Simulation summary

Task: estimate the r2SCAN with HSE06 band edges result for Ni<sub>3</sub>B in contact with Si(110) (remark: this method failed its lab check).
Answer: electron barrier 0.51 eV and hole barrier 0.61 eV

Task: estimate the r2SCAN+rVV10 with HSE06 band edges result for the hexagonal La(0001)/Cu<sub>2</sub>HgSiS<sub>4</sub>(010) contact (remark: this method failed a lab check: a barrier's change between two metals on one substrate).
Answer: electron barrier 0.90 eV and hole barrier 0.74 eV

Q: What does r2SCAN with HSE06 band edges give for HfPd<sub>3</sub> in contact with In<sub>2</sub>AsP(001) (remark: this method failed its lab check)?
A: The electron barrier is 0.06 eV and the hole barrier is 0.69 eV.

Q: What does r2SCAN with HSE06 band edges give for PdSn in contact with 3C-SiC(001) (remark: this method failed its lab check)?
A: The electron barrier is 0.60 eV and the hole barrier is 1.62 eV.

Task: estimate the r2SCAN+rVV10 with HSE06 band edges result for Nb(110) in contact with rutile-structured MgF<sub>2</sub>(110).
Answer: electron barrier 2.50 eV

Task: estimate the r2SCAN+rVV10 with HSE06 band edges result for Im-3m Ta(110) on R3c LiTaO3(11-20) (remark: this method failed a lab check: a barrier's change between two metals on one substrate).
Answer: electron barrier 0.89 eV and hole barrier 4.36 eV

Task: estimate the r2SCAN with HSE06 band edges result for SrGe in contact with O-terminated diamond(001) (remark: this method failed its lab check).
Answer: electron barrier 3.62 eV and hole barrier 1.68 eV

Q: What does DFT-HSE06 give for As in place of Si at the interface of HfSi2(010) on Si(001) (1.69×10¹⁴ per cm²) (remark: an idealized interface; the same calculation in r2SCAN failed its lab check)?
A: The electron barrier is 0.21 eV and the hole barrier is 0.95 eV.

Q: What does r2SCAN+rVV10 with HSE06 band edges give for the AuSn(10-10)/InSe(0001) (P6<sub>3</sub>/mmc) contact (remark: this method failed a lab check: a barrier's change between two metals on one substrate)?
A: The electron barrier is -0.19 eV and the hole barrier is 1.31 eV.

Task: estimate the r2SCAN with HSE06 band edges result for ZrCu5 on 6H-SiC(0001) (remark: this method failed its lab check).
Answer: electron barrier 1.42 eV and hole barrier 1.49 eV

Task: estimate the r2SCAN with hybrid band edges result for a-Lu<sub>2</sub>O<sub>3</sub> on an InSb substrate (remark: a learned potential made the glass; this method failed its lab check).
Answer: electron barrier 2.969 eV and hole barrier 2.509 eV

Task: estimate the r2SCAN with HSE06 band edges result for LaS in contact with AlGaN<sub>2</sub>(0001) (remark: this method failed its lab check).
Answer: electron barrier 1.23 eV and hole barrier 2.96 eV

Q: What does r2SCAN with HSE06 band edges give for YIr2 on N-terminated diamond(110) (remark: this method failed its lab check)?
A: The electron barrier is 2.94 eV and the hole barrier is 2.36 eV.

Task: estimate the r2SCAN+rVV10 with HSE06 band edges result for the TaO<sub>2</sub>(100)/RuAs<sub>2</sub>(010) contact (remark: this method failed a lab check: a barrier's change between two metals on one substrate).
Answer: electron barrier -0.03 eV and hole barrier 1.03 eV

Q: What does r2SCAN+rVV10 with HSE06 band edges give for the Bi<sub>2</sub>Ru<sub>2</sub>O<sub>7</sub>(100)/HfO<sub>2</sub>(010) (Pbca) contact (remark: this method failed a lab check: a barrier's change between two metals on one substrate)?
A: The electron barrier is 2.53 eV and the hole barrier is 3.48 eV.

Task: estimate the DFT-r2SCAN result for Te impurity on the Ge site at the Al(001)/Ge(001) interface (1.55×10¹⁴ per cm²) (remark: a lone dopant may differ; an idealized interface; this method failed its lab check).
Answer: electron barrier 0.14 eV and hole barrier 0.21 eV